Computed values

| Crystal | Symmetry | Case | Method | Remark | Result | observed |
|---|---|---|---|---|---|---|
| BaCaHf2O6 | Fm-3m | - | HSE | - | CBM effective mass 0.48 m0 | - |
| orthorhombic Ru$_3$CuPtNi$_7$ | Pmmm | - | GGA-PBEsol | - | D$_{calc}$ 11.55 g/cm^3; mean nearest-neighbor separation 2.496 Å; a-axis lattice constant 3.563 Å; length of lattice vector b 3.621 Å; unit-cell parameter c 10.84 Å; average distance from the Ru site to its 12 nearest neighbors 2.546 Å | - |
| rhombohedral Hf$_2$IrGa$_3$ | R$\bar{3}$m | - | LDA | doubtful: it includes the strain energy of another functional's geometry | E$_{form}$ -0.58 eV per atom | - |
| monoclinic Sr$_2$CaSn$_3$O$_9$ | Pm | - | MACE-MPA-0 (machine-learned potential) | - | E$_{form}$ -2.38 eV per atom | - |
| KRuO3 | Pm-3m | - | RPA@r²SCAN | - | E$_{form}$ -1.21 eV per atom | - |
| monoclinic BiCrCl$_6$ | C2 | on the lattice of BiCrBr6 | HSE | - | highest spin magnetic moment among all atomic sites 2.896 μB | - |
| MnRe2O8 | P-3m1 | +1.5% biaxial strain in the (0001) plane, other dimensions held | PBEsol+DMFT | not the ground state | calculated energy gap 3.07 eV | - |
| rhombohedral Ti$_4$IrNi$_3$ | R$\bar{3}$m | -1.6% biaxial strain in the (0001) plane | GGA-PBEsol | - | volume per atom 13.3 Å3/atom | - |
| orthorhombic IrCuAl | Imma | - | PET-OMAD-S (machine-learned potential) | - | volume per atom 12.9 Å3/atom | - |
| tetragonal Ti$_2$WAl | P4/mmm | - | optPBE-vdW | - | min. optical phonon freq. at Γ (imag. as negative) 179.2 cm^-1 | - |
| tetragonal Sc$_5$RhZn$_4$ | P4/mmm | - | MS2 | doubtful: it includes the strain energy of another functional's geometry | E$_{form}$ -0.50 eV per atom | - |
| orthorhombic TiV$_4$ | Fmmm | on the lattice of TiNb4 | r²SCAN | - | density of states within about 0.2 eV of the Fermi energy 1.161 states/eV per atom; degree of spin polarisation around E$_F$ -10.40 %; highest spin magnetic moment among all atomic sites 1.449 μB | - |
| C16H2Br2F10N4 | P-1 | at 2 GPa | LDA | doubtful | CBM effective mass 8.38 m0 | - |
| orthorhombic CoIr$_2$Ni$_3$GeSi$_5$ | Pmm2 | - | GGA-PBEsol | - | density of states within about 0.4 eV of the Fermi energy 0.344 states/eV per atom; degree of spin polarisation around E$_F$ -8.91 %; highest spin magnetic moment among all atomic sites 0.464 μB | - |
| SiO2 | P6322 | -2.4% uniaxial strain along [11-20] | TASK | doubtful: the cells may differ in a second way, such as a distortion that only some of them made, so their differences needn't come from the stated change | hole effective mass (harmonic mean over directions) 1.923 m0 | - |
| tetragonal Mn$_5$Ga$_2$Ge | I$\bar{4}$m2 | +1% biaxial strain in the (001) plane | PBEsol+DMFT | not the ground state | maximum long-time d-shell magnetic moment in the paramagnetic phase 2.382 μB; maximum equal-time d-shell moment 2.882 μB | - |
| orthorhombic Ti$_3$HfC$_3$ | Cmcm | - | SOGGA | - | volume per atom 11.8 Å3/atom | - |
| β-chromium heminitride | - | - | MACE-MPA-0 (machine-learned potential) | - | E$_{form}$ -0.42 eV per atom | formation enthalpy -30 kcal/mol (298.15 K) |
| C2H6S2 | P212121 | +1.5% shear strain between [100] and [010] | r²SCAN+D3(BJ)-ATM | - | CBM effective mass 1.39 m0 | - |
| rhombohedral Mn$_2$Pb$_3$Se$_3$Te$_2$ | R$\bar{3}$m | - | HSE | - | calculated energy gap 0.46 eV | - |
| BeCu2F4 | I-42m | - | r²SCAN | - | E$_{form}$ -2.03 eV per atom | - |
| Mn3Ge | Pm-3m | +3% uniaxial strain along [001], other dimensions held | LDA | - | density of states within about 0.2 eV of the Fermi energy 1.222 states/eV per atom; average Fermi velocity 1.779 10⁵ m/s; degree of spin polarisation around E$_F$ 64.94 %; highest spin magnetic moment among all atomic sites 1.596 μB | unstrained Mn3Ge (hexagonal, P63/mmc): ordered moment 2 μB (for Mn, neutron diffraction) |
| cubic Mo$_7$Ni | Im$\bar{3}$m | - | PET-OMat-S (machine-learned potential) | without LO-TO splitting | maximum zone-center phonon frequency (no LO-TO splitting) 262 cm^-1 | - |
| tetragonal Cu$_2$AlGaSe$_4$ | I$\bar{4}$ | - | HLE17 | - | hole effective mass (harmonic mean over directions) 0.496 m0; median optical excitation energy 5.472 eV | - |
| rhombohedral V$_4$Mo$_3$ | R$\bar{3}$m | - | MACE-MPA-0 (machine-learned potential) | without LO-TO splitting | maximum zone-center phonon frequency (no LO-TO splitting) 267 cm^-1 | - |
| orthorhombic SrAg$_2$AlSe$_4$ | I222 | - | optB86b-vdW | - | density of states within about 0.2 eV of the Fermi energy 0.308 states/eV per atom | - |
| trigonal In$_3$Au$_2$Co$_2$Sb$_3$ | P3m1 | - | r²SCAN | - | density of states within about 0.2 eV of the Fermi energy 0.523 states/eV per atom; Hill shear modulus 26.10 GPa; isotropic Young's modulus in the Voigt–Reuss–Hill (VRH) scheme 71.35 GPa; elastic modulus C$_{11}$ 129.0 GPa; elastic modulus C$_{12}$ 80.56 GPa; elastic modulus C$_{13}$ 67.61 GPa | - |
| orthorhombic GaVO$_4$ (gallium orthovanadate) | Cmmm | - | LDA | - | E$_{form}$ -2.35 eV per atom | - |
| MnFe8Pd2Ni | Pmm2 | - | PET-OMat-S (machine-learned potential) | without LO-TO splitting | maximum zone-center phonon frequency (no LO-TO splitting) 268 cm^-1 | - |
| tetragonal Sr$_3$Sc$_2$O$_6$ | I4/mmm | +6.75% shear strain between [100] and [001] | optB88-vdW | - | hole effective mass (harmonic mean over directions) 1.293 m0; strain energy 10.37 meV atom⁻¹; shear stress σ$_s$ 3.272 GPa | - |
| cubic perovskite sodium metaniobate | - | - | HSE | - | calculated energy gap 2.97 eV | band gap 3.29 eV (cubic perovskite) |
| lead lanthanum silver selenide PbLaAgSe3 | P21/m, No. 11 | - | vdW-DF2 | - | median optical excitation energy 3.500 eV | - |